First-principles data

MoOBr2 adsorbed on the Mo/N-terminated (001) surface of β-Mo2N; RPBE//rev-vdW-DF2 (remark: the same calculation in rev-vdW-DF2 missed its lab check; some starts fell apart, so it may be short-lived); Ead (negative = bound) -3.10 eV; E_form using solid Mo and HBr, H2O and H2 gases as references -2.68 eV
NH3 on free-standing monolayer MoS2 with 1/16 of the top-layer S atoms removed, coverage 0.72 per nm², intact; rev-vdW-DF2//r2SCAN+rVV10 (remark: not checked against measurements); energy of adsorption, negative when adsorption is favorable -0.23 eV
AlMe2(OiPr) adsorbed on Si(111), with one H on each top Si atom, coverage 0.87 per nm², intact; rev-vdW-DF2//r2SCAN+rVV10 (remark: not checked against measurements; counts from the monomer, though the vapour can be largely dimers); energy of adsorption, negative when adsorption is favorable -0.48 eV
MeNHNH2 adsorbed on hydroxylated α-Al2O3(0001), with 15.3 bridging OH per nm², coverage 0.73 per nm², intact; rev-vdW-DF2//r2SCAN+rVV10 (remark: not checked against measurements); energy of adsorption, negative when adsorption is favorable -0.73 eV
SiF3N(CH3)2* on Si-terminated TiSi2(021) (C49 phase, cell with a < c < b); r2SCAN+rVV10//rev-vdW-DF2 (remark: the same calculation in rev-vdW-DF2 missed its lab check); Ead (negative = bound) -0.56 eV; ΔE_form against gas-phase CH4, NH3, SiH4, HF and H2 -3.21 eV
EtNH2 adsorbed on bare CoSi2(111), ending in a Si-Co-Si trilayer, coverage 0.91 per nm², intact; r2SCAN+rVV10 (remark: not checked against measurements); energy of adsorption, negative when adsorption is favorable -1.54 eV
AlCl3 adsorption on clean Ia-3 In2O3(111), coverage 0.56 per nm², intact; r2SCAN+rVV10 in VASP (remark: not checked against measurements; counts from the monomer, though the vapour can be largely dimers); energy of adsorption, negative when adsorption is favorable -3.36 eV
SiMe3Cl adsorbed on fluorinated monoclinic HfO2(-111), with 18.3 F per nm², coverage 0.76 per nm², intact; HSE06-D3//r2SCAN+rVV10 (remark: not checked against measurements; the surface is metastable, as it has a lower form; a bond of the surface opens); energy of adsorption, negative when adsorption is favorable -0.93 eV
HCl on non-crystalline Si3N4 with surface densities of 4.3 NH2 and 4.3 NH per nm², coverage 0.86 per nm², intact; HSE06-D3//r2SCAN+rVV10 (remark: not checked against measurements; one small patch, and a learned potential made the glass; the surface is metastable, as it has a lower form; at best metastable, as a reacted form is lower in r2SCAN+rVV10); energy of adsorption, negative when adsorption is favorable -0.27 eV
H2S on low-cristobalite SiO2(101) with OSiMe3 and OH densities of 2.4 and 2.4 per nm², respectively, coverage 0.61 per nm², intact; ωB97M-V//r2SCAN+rVV10 (remark: not checked against measurements; one of several forms of this termination); energy of adsorption, negative when adsorption is favorable -0.46 eV
RuCp2 adsorbed on fluorinated rutile SnO2(110), with 4.7 terminal F and 4.7 bridging F per nm², coverage 0.78 per nm², intact; rev-vdW-DF2//r2SCAN+rVV10 (remark: not checked against measurements; the gap nearly closes, so it's sensitive to the cell and method; depends on the slab's thickness); energy of adsorption, negative when adsorption is favorable -1.49 eV
CO on the chlorinated rutile TiO2(110) surface carrying 2.6 terminal and 2.6 bridging Cl atoms per nm², coverage 0.87 per nm², intact; RPBE-D3//r2SCAN+rVV10 (remark: not checked against measurements; depends on the slab's thickness); energy of adsorption, negative when adsorption is favorable -0.39 eV
hexafluorobutadiene adsorbed on TiN(111), with a full layer of O in the places of the next N, and H on one O in three, coverage 1.08 per nm², intact; rev-vdW-DF2 (remark: not checked against measurements; an idealized termination; at best metastable, as a reacted form is lower in r2SCAN+rVV10); energy of adsorption, negative when adsorption is favorable -0.54 eV
Rh(acac)(CO)2 adsorbed on Rh(111) precovered with 5.1 H per nm², 1.57 nm² cell, acac: acetylacetonate; optB88-vdW//rev-vdW-DF2 (remark: the same calculation in rev-vdW-DF2 missed its lab check on clean surfaces); Ead (negative = bound) -3.21 eV; change in adsorption energy relative to the clean surface (positive = weaker binding) 0.06 eV
adsorbed AlCl2I on Al-terminated θ-CuAl2(001); rev-vdW-DF2 (remark: this method missed its lab check); Ead (negative = bound) -1.99 eV; E_form using solid Al and HCl, HI and H2 gases as references -4.89 eV
Mo(CO)6 adsorbed at the bare (-111) face of monoclinic ZrO2, coverage 0.75 per nm², intact; RPA+rSE@PBEsol//r2SCAN+rVV10 (remark: not checked against measurements); energy of adsorption, negative when adsorption is favorable -1.24 eV
atomic F adsorbed on Ir(111) precovered with 3.9 CO per nm², 1.03 nm² cell; r2SCAN+rVV10//rev-vdW-DF2 (remark: the same calculation in rev-vdW-DF2 missed its lab check on clean surfaces); Ead (negative = bound) -3.57 eV; change in adsorption energy relative to the clean surface (positive = weaker binding) -0.05 eV
adsorbed N2 on Sc–Si-terminated ScSi(010) (lattice constants ordered c < a < b); rev-vdW-DF2 (remark: this method missed its lab check); Ead (negative = bound) -0.76 eV; formation energy relative to NH3(g) and H2(g) 0.92 eV
GaN(0001) with OH on three of every four top Ga atoms and H2O on the fourth, with adsorbed CF2, coverage 0.95 per nm², intact; r2SCAN+rVV10 (remark: not checked against measurements; the slab has an unscreened polarization field; the surface is metastable, as it has a lower form; at best metastable, as a reacted form is lower in r2SCAN+rVV10); energy of adsorption, negative when adsorption is favorable -0.72 eV
adsorbed atomic F on Si-terminated PtSi(011) (cell with b < a < c); optB88-vdW//rev-vdW-DF2 (remark: the same calculation in rev-vdW-DF2 missed its lab check); Ead (negative = bound) -5.66 eV; formation energy relative to HF(g) and H2(g) -1.86 eV
NH3 adsorbed on InP(100)-(2×2), ending in P dimers with one H each, coverage 0.72 per nm², intact; ωB97M-V//r2SCAN+rVV10 (remark: not checked against measurements); energy of adsorption, negative when adsorption is favorable -0.49 eV
adsorbed BCl3 on bare Ru(0001), coverage 0.99 per nm², intact; vdW-DF2 (remark: the same calculation in r2SCAN+rVV10 missed its lab check; at best metastable, as a reacted form is lower in r2SCAN+rVV10); energy of adsorption, negative when adsorption is favorable -0.63 eV
SiH3 adsorbed on bare RuAl(110), coverage 1.00 per nm², intact; RPBE (remark: the same calculation in r2SCAN+rVV10 missed its lab check; partly dissociated, with a bond stretched by over 18%; at best metastable, as a reacted form is lower in r2SCAN+rVV10); energy of adsorption, negative when adsorption is favorable -2.36 eV
CH2C(NH2)NH2 adsorbed on the Ni/Si termination of NiSi(111); r2SCAN+rVV10//rev-vdW-DF2 (remark: the same calculation in rev-vdW-DF2 missed its lab check); Ead (negative = bound) -2.58 eV; ΔE_form with CH4, NH3 and H2 gases as the energy reference 1.01 eV